DFT results

| Formula | Symmetry | System | Theory | Remark | Result |
|---|---|---|---|---|---|
| the reaction SiH3SiH2* → SiH3* + SiH2* on Si-terminated hexagonal MoSi2(10-11) | - | - | RPBE//rev-vdW-DF2 | not checked against measurements; a bond is so stretched that an adsorbate may be little more than its pieces | ΔE$_{rxn}$ (species adsorbed separately) -0.59 eV |
| adatom of silicon on the CuAl$_{2}$-type Hf$_{2}$Si(211) surface terminated by both Hf and Si atoms | - | ideal cut, lowest-energy termination | RPBE | not checked against measurements; this ideal face wouldn't be stable in equilibrium | E$_{form}$^eff (T = 300 °C, vs. bulk crystal at exact stoichiometry) -0.05 eV |
| indium(III) phosphide (InP) | - | substitutional Au on the In site, charge -2, no free-carrier scattering, 1e20 defects/cm³ | r²SCAN + T-matrix and Boltzmann transport | this method missed its lab check on dopants that give free carriers | LTC at 300 K with the defect modelled solely by its mass difference ΔM 30.7 W/(m·K) |
| cubic titanium mononitride (TiN) | Fm$\bar{3}$m | (9 $\bar{1}$ 1) surface plane, unreconstructed, vicinal to (100), second lowest-energy edge termination in PBEsol at midway chemical potentials, whose least coordinated atom is Ti with 3 neighbours, with 0.5 fewer N atoms per period than the crystal and its terraces would have | RPBE on rescaled PBEsol geometries | not checked against measurements | surface energy (chemical potentials midway between the pure elements' limits) 1.48 J/m² |
| SiO$_{2}$ on the (0001) and (000-1) surfaces of 4H-SiC | - | C atom (bonded to 1 C at 1.48 Å and 4 Si at 1.70 to 2.06 Å; 2.4 Å from the defect's centre; 4.0 Å into the 4H-SiC from the interface at the C face (000-1) of 4H-SiC) at interstitial C (charge -2; 5.9 Å into the 4H-SiC from the interface at the C face (000-1) of 4H-SiC) in a stack | HSE06 ΔSCF | atoms' shifts narrowly missed their lab check; one small model of the interface; includes a wider rearrangement of the stack; atoms move off their sites | E$_{B}$(C 1s) − ⟨E$_{B}$⟩(C 1s inside defect-free 4H-SiC) -2.49 eV |
| Σ19 (116)[1-10] symmetric tilt grain boundary in fcc Rh | - | - | DFT-r2SCAN | this method missed its lab check; may depend on the cell's size; may include another fault beside the boundary | GB energy 1.415 J/m²; area-normalized excess volume 0.29 Å |
| Cu(110) + 2.8 I/nm² (adsorbed on the bare surface) | - | reaction HI(g) → I(surface) + 1/2 H2(g), 0.72 nm² cell | rev-vdW-DF2//r²SCAN+rVV10 | r2SCAN+rVV10 missed its lab check | cumulative average reaction energy up to this coverage, starting from zero -1.96 eV |
| S⁻ production by DEA to gas-phase MoOS with MoO as the neutral fragment | - | - | r²SCAN-D4//ωB97X-D3(BJ) | not checked against measurements | 0 K thermochemical threshold energy 2.79 eV |
| silicon nitride wet-etch step in which water, aided by H$_{3}$PO$_{4}$, cleaves the Si-N bond of the model cluster Si(NH$_{2}$)$_{2}$F-NHSiH$_{3}$ in aqueous solution | - | 3 further explicit waters, etchant at 1 mol/L, associative path | LC-ωPBE-D3(BJ)/SMD//B3LYP-D4 | this method missed its lab check | free energy of the pre-reaction complex with respect to the isolated reactants at 25 °C 10.6 kJ mol⁻¹; relative Gibbs energy of TS1 (Si-O formation, 25 °C, separated reactants taken as zero) 22.8 kJ mol⁻¹; ΔG for forming the first intermediate, an adduct, from the separate reactants at 25 °C -23.7 kJ mol⁻¹; Gibbs free energy of TS2 (2 H transfers) relative to the separated reactants at 25 °C -16.1 kJ mol⁻¹; second-intermediate free energy referenced to the free reactants (adduct, 25 °C) -66.5 kJ mol⁻¹; free energy of the Si–O bond-forming transition state TS3 relative to the isolated reactants at 25 °C -43.0 kJ mol⁻¹ |
| bare Ru(0001) surface | - | C atom (in C14H16Ru; bonded to H, 2 C and Ru; one of 5 alike) of reacted Ru(EtCp)2 (split into C14H16Ru (on Ru) and 2 × H (on Ru)), coverage 0.99 per nm² | RPBE ΔSCF on r²SCAN+rVV10 geometries | its lab check passed, but had no case like this; other products may be lower | Fermi-referenced C 1s XPS binding energy calibrated to a single measured peak 284.32 eV |
| SnF4(001) | - | ligand transfer F* + SiHCl(CH3)2 → Cl* + SiHF(CH3)2, which hands Cl to a top Sn atom (originally bonded to 6 F), 1.65 nm² cell | ωB97M-V//r²SCAN+rVV10 | not checked against measurements | ΔE$_{ads}$ before reaction (negative if bound) -0.42 eV; net reaction energy including product desorption, relative to the separated reactants -0.74 eV; reaction energy before product desorption, relative to the separated reactants -1.28 eV; ΔE$_{des}$ of the gaseous product 0.54 eV |
| magnesium aluminum oxide spinel | Fd$\bar{3}$m | substitutional Ge on the Mg site | DD-RSH-CAM | - | distance between Ge and its nearest neighbor O in the +2 charge state 1.76 Å; Ge displacement from the ideal lattice site, charge state +2 0.00 Å; distance between Ge and its nearest neighbor O in the 0 charge state 2.06 Å; Ge displacement from the ideal lattice site, charge state 0 0.01 Å |
| surface-bound SiBr$_{2}$ on silicon-terminated Mo$_{3}$Si(110) | - | - | r²SCAN+rVV10//rev-vdW-DF2 | the same calculation in rev-vdW-DF2 missed its lab check on binding energies; some starts fell apart, so it may be short-lived | ΔG of adsorption at 200 °C and a pressure of 10 Pa, harmonic adsorbate model -1.45 eV; ΔG of adsorption at 300 °C and a pressure of 10 Pa, harmonic adsorbate model -1.18 eV; ΔG of adsorption at 400 °C and a pressure of 10 Pa, harmonic adsorbate model -0.92 eV |
| amorphous InGaZnO4 (cooled at 270 K/ps) | - | O atom (bonded to 2 Ga and 1 Zn; 3.44 Å from the defect) at an O vacancy (charge +2; the missing O was bonded to 2 In, 1 Ga and 1 Zn; nearest metals In at 2.3 Å, Zn at 2.5 Å, In at 3.0 Å, Ga at 3.3 Å and Ga at 3.4 Å) | DFT-r2SCAN | such values missed their lab check; a learned potential made the glass; includes a lasting rearrangement of the glass | ¹⁷O QCC (C_Q) 3.92 MHz; asymmetry η$_{Q}$ of the quadrupole coupling tensor 0.61 |
| stack of α-In2Se3 (fourfold side down), α-In2Se3 (fourfold side down) and α-In2Se3 (fourfold side up) (bottom to top) in AbBcA BcCaB CbAaC stacking | - | sites lettered from the bottom, anions in capitals | rev-vdW-DF2 with spin-orbit coupling | not checked against measurements; rough, as the gap is nearly or fully closed | valence-band maximum (VBM) aligned to the vacuum above the slab (at a fraction 0.35 of the Γ→M line) -5.170 eV; wavefunction weight on layer 1 from the bottom at the valence band edge E$_{v}$ 0.00 %; wavefunction weight on layer 2 from the bottom at the valence band edge E$_{v}$ 72 %; wavefunction weight on layer 3 from the bottom at the valence band edge E$_{v}$ 28 %; E$_{C}$ − E$_{vac}$,top at 0.04 of the Γ→K path -5.184 eV; proportion of the conduction-band-edge state localised in layer 1 from the bottom 6 % |
| elemental silicon (Si) | - | H interstitial complexed with a Fe interstitial, charge +1, spin 1, about Cs symmetry, nucleus: Si with 4 Si at 2.35 to 2.38 Å and 1 Fe at 2.83 Å, 2.83 Å from the atom with the most spin, mean of 2 alike | PBEsol on HSE06 geometries | - | Voronoi spin population of the atom 0.006 electrons |
| gas-phase reaction CF3CHCHC(CF3)O → CF3CHCHCO + CF3 | - | - | a collision-limit estimate on PBE0-D3(BJ) with Lindemann falloff | not checked against measurements | upper-limit log10 k (k in s⁻¹) at 300 °C with 100 Pa of N$_{2}$ as bath gas -7.1 |
| vacancy-compensated Zn-doped Pca2₁ ZrO$_{2}$, Zn on 6.25% of cation sites and vacancies on 3.12% of O sites | - | stress-free, one quasi-random Zr30Zn2O62 cell, single domain, axis 1 the long one and 3 along the polarization as counted from fluorite | DFT (LDA) | not checked against measurements | piezoelectric coefficient e$_{33}$ -1.03 C/m2; piezoelectric coefficient e$_{31}$ 0.21 C/m2; piezoelectric coefficient e$_{32}$ -1.25 C/m2; piezoelectric coefficient e$_{15}$ 0.14 C/m2; piezoelectric coefficient e$_{24}$ 0.97 C/m2 |
| Cl_S substitutional impurity in unsupported 2D penta-PdS$_{2}$ | - | - | dielectric-dependent range-separated hybrid r²SCAN | - | stable charge state at midgap Fermi level 0.00 e; maximum stable defect charge q$_{max}$ 1 e; q$_{min}$ (stable charge states) -1 e |
| clean gold (111) surface | - | ordered monolayer of the phosphonic acid C10H6F17O3P (R-PO(OH)2 → RPO3H* + ½ H2, R = 1H,1H,2H,2H-perfluorodecyl), 2.29 molecules per nm², 1 per cell | BEEF-vdW on rev-vdW-DF2 geometries | this kind of calculation missed its lab check; such changes were mostly too negative; without the herringbone reconstruction | work-function modification Δϕ due to the coating 0.86 eV |
| gaseous GaMe2(Me-amd)⁺ | - | doublet, cation of: (N,N'-dimethylacetamidinato)dimethylgallium | ωB97X-D3(BJ) | - | Hirshfeld atomic charge of Ga 0.54 e; Hirshfeld charge per methyl ligand -0.09 e; Hirshfeld charge on the N,N'-dimethylacetamidinato ligand 0.65 e; net Hirshfeld spin population at the Ga site 0.01; Hirshfeld spin density on each methyl ligand 0; Hirshfeld spin population on the N,N'-dimethylacetamidinato ligand 0.99 |
| bare Mo(110) surface | - | reaction SiCl4 → SiCl3* + Cl* (dissociative adsorption), 1.12 nm² cell | RPBE//r²SCAN+rVV10 | r2SCAN+rVV10 missed its lab check on barriers; other bonds change too | reverse barrier 4.58 eV |
| clean RuAl(110) surface after uptake of 8.0 I atoms/nm² | - | reaction 1/2 I2(g) → I(surface), 1.00 nm² cell | RPBE//r²SCAN+rVV10 | r2SCAN+rVV10 missed its lab check; r2SCAN+rVV10's magnetism here may be an artefact | cumulative average reaction energy up to this coverage, starting from zero -1.00 eV; coverage-averaged reaction energy, 4.0 nm⁻² → this coverage -0.37 eV |
| amorphous oxide of Ga and Zn in the atomic ratio 1:5 | - | O atom (bonded to 4 Zn; 2.60 Å from the defect) at interstitial H (charge -1; as H on metal; nearest metals Ga at 1.6 Å, Zn at 2.0 Å, Zn at 2.8 Å, Zn at 2.9 Å and Zn at 3.1 Å) | HSE06 on r²SCAN geometries | such values missed their lab check; a learned potential made the glass; usually not the lowest form at this charge; includes a lasting rearrangement of the glass | ¹⁷O QCC (C_Q) 1.96 MHz |
| model SiOCH: methylated a-SiO$_{2}$, 2.8 Si-CH$_{3}$ nm⁻², 1.4 OH nm⁻² | - | inhibitor layer of HCOOH (bound by HCOOH + OH* → CHO2* + H2O), 1.45 nm² cell | rev-vdW-DF2//r²SCAN+rVV10 | r2SCAN+rVV10 missed its lab check on layers' densities and losses; another form might fill its gaps; one patch of a glass that a learned potential made; the full layer is unfavourable at 200 °C and 100 Pa; the slab may have a lower form | ΔE per molecule added, θ = 0.7 → 1.4 nm⁻² 0.55 eV |
| vacancy-compensated Al-doped Pca2₁ ZrO$_{2}$, Al on 6.25% of cation sites and vacancies on 1.56% of O sites | - | (111) film at 0% biaxial strain, one quasi-random Zr30Al2O63 cell, single domain, axis 1 the long one and 3 along the polarization as counted from fluorite | DFT (LDA) | not checked against measurements | piezoelectric coefficient e$_{31}$ -1.08 C/m2; piezoelectric coefficient e$_{32}$ -2.05 C/m2; piezoelectric coefficient e$_{15}$ -0.23 C/m2; piezoelectric coefficient e$_{24}$ 1.03 C/m2 |
| gaseous Si(CH2Ph)Cl3 | - | name: (benzyl)trichlorosilane | binary-encounter-Bethe (BEB) theory on Hartree-Fock orbitals with an ωB97M-V threshold | not checked against measurements | k$_{ion}$ (Maxwellian electrons, k$_{BT}$ = 2 eV) 6.2e-16 m³/s; k$_{ion}$ (Maxwellian electrons, k$_{BT}$ = 3 eV) 4.9e-15 m³/s; k$_{ion}$ (Maxwellian electrons, k$_{BT}$ = 5 eV) 3.2e-14 m³/s; k$_{ion}$ (Maxwellian electrons, k$_{BT}$ = 10 eV) 1.7e-13 m³/s |
| decomposition of chemisorbed or physisorbed CH$_{3}$CH(CH$_{3}$)NCHCH$_{3}$ to surface-bound CH$_{3}$CH(CH$_{3}$)NCCH$_{3}$ and H on Ni/Si-terminated NiSi(111) | - | - | rev-vdW-DF2 | not checked against measurements | ΔE$_{rxn}$ (species adsorbed separately) -0.08 eV |
| gas-phase reaction SiH3(Me-amd) → SiH3 + Me-amd | - | Me-amd: N,N'-dimethylacetamidinato | PBE0-D3(BJ) | - | minimum Si-N distance to the leaving ligand in the reactant 1.762 Å; r$_{max}$(Si–N), leaving ligand, reactant 2.534 Å; total bond order to the leaving ligand (Wiberg-Mayer analysis) 0.90; inverse compliance constant of the breaking bond 346 N/m; Q$_{Bader}$(L), L = leaving ligand, reactant geometry -0.77 e; vertical electronic dissociation energy (unrelaxed fragments) 415 kJ mol⁻¹ |
| gas-phase reaction InCl3(NMe3) → InCl3 + NMe3 | - | - | PBE0-D3(BJ) | - | initial-state In-N bond length for the ligand that is lost 2.278 Å; total bond order to the leaving ligand (Wiberg-Mayer analysis) 0.38; inverse compliance constant of the breaking bond 110 N/m; Q$_{Bader}$(L), L = leaving ligand, reactant geometry 0.16 e; vertical electronic dissociation energy (unrelaxed fragments) 176 kJ mol⁻¹ |
| surface-bound NH$_{3}$ on silicon-terminated NbSi$_{2}$(10$\bar{1}$2) | - | - | optB88-vdW//rev-vdW-DF2 | the same calculation in rev-vdW-DF2 missed its lab check | chemisorption or physisorption energy (negative if bound) -0.88 eV |
| cubic nickel monoaluminide (NiAl) | Pm$\bar{3}$m | substitutional Ge on the Al site | DFT-PBEsol | not checked against measurements | formation energy above that of the most favorable Ge site, at the Ni-rich extreme where the formation energy of a native defect falls to zero 0.00 eV; formation energy above that of the most favorable Ge site, at the Al-rich extreme where the formation energy of a native defect falls to zero 0.00 eV; formation energy above that of the most favorable Ge site, for chemical potentials at the middle of their allowed range 0.00 eV |